Simulation summary

triclinic Na4PbO4 (space group P-1, #2)
functional: r2SCAN
remark: without LO-TO splitting
top zone-centre optical mode: 593 1/cm